Calculated properties

Ba₂CaS₄Sr in Cmmm, orthorhombic was studied in r2SCAN, where its ΔEf equals -2.4 eV atom⁻¹. Within AM05, Cd substituting for In (next to 1 P and 3 Sb) in In2Al3P3Sb2 in R3m (1 in 8) (remark: doubtful) is found to have a net spin magnetic moment per cell of 0.136 Bohr magnetons and a maximum spin magnetic moment on a single atom of 0.012 Bohr magnetons.